First-principles data

At the DFT (r2SCAN) level, Ca2MnCu3Ge4 (P-4m2) shows a dNN(Cu–Ge) of 2.41 Å, a dNN(Mn–Ge) of 2.50 Å and a dNN(Ca–Cu) of 3.14 Å.
At the r2SCAN+rVV10 level, CsCrSnSe4 (Pm) shows a dNN(Cr–Se) of 2.55 Å, a dNN(Sn–Se) of 2.66 Å and a dNN(Cs–Se) of 3.55 Å.
According to DFT (r2SCAN), Eu3Co2In15 (P4/mbm) has a dNN(Co–In) of 2.52 Å, a shortest In–In distance of 3.07 Å and a dNN(Eu–In) of 3.27 Å.
According to r2SCAN+rVV10, C5H7I3N2 (P-1) has a dNN(H–N) of 1.01 Å, a dNN(C–H) of 1.08 Å, a dNN(C–N) of 1.33 Å, a dNN(H–I) of 2.69 Å and a shortest I–I distance of 2.93 Å.
According to r2SCAN+rVV10, C9H6BrClS (P2_1/c) has a dNN(C–H) of 1.08 Å, a shortest C–C distance of 1.37 Å, a dNN(C–S) of 1.72 Å, a dNN(C–Cl) of 1.74 Å and a dNN(C–Br) of 2.01 Å.
At the DFT (r2SCAN) level, Mg3Pd2Hg3 (P-62m) shows a dNN(Mg–Pd) of 2.73 Å and a dNN(Pd–Hg) of 2.87 Å.
At the DFT (r2SCAN) level, HgCo(SCN)4 (I-4) shows a dNN(C–N) of 1.17 Å, a dNN(C–S) of 1.63 Å, a dNN(Co–N) of 1.92 Å and a dNN(Hg–S) of 2.60 Å.
According to r2SCAN+rVV10, UHSI (R3m) has a dNN(U–H) of 2.27 Å, a dNN(U–S) of 2.72 Å and a dNN(H–I) of 3.06 Å.